compound & space group & system & method & result \\
\hline
5-fold site on the CrF$_{3}$(01-12) surface & - & top Cr atom (originally bonded to 5 F) carrying 1 acac (the surface has 1 F fewer), 1.27 nm² surface cell & r2SCAN+rVV10 & atoms-in-molecules (AIM) Bader charge of Cr 2.02 e; total Bader charge on the ligands -0.41 e; Δz of the Cr atom (positive outward) 0.11 Å; d$_{min}$(Cr–surface) 1.90 Å; residual coordination number of the Cr atom to the surface 4 \\
zinc-blende CdTe & F-43m & Cr incorporated on the Cd sublattice & r2SCAN+rVV10 & Bader charge of the Cr atom in charge state +1 1.02 e; Bader charge of the Cr atom in charge state 0 0.94 e; Bader charge of the Cr atom in charge state -1 0.72 e \\